Calculated properties

## Au5Pt in P-62m
HSE06 results
calculated band gap: 0.00 eV

## CH4N2Se in P-42_1m, +3% (001) biaxial strain, out-of-plane dimension fixed
DD-r2SCANH results
calculated band gap: 6.49 eV

## Ru2Rh2Cu2AlGa in P4mm
PBEsol results
calculated band gap: 0.00 eV

## GaAlCo4La4 in C2, constrained to the La4Ru4AlGa lattice
HSE06 results
calculated band gap: 0.00 eV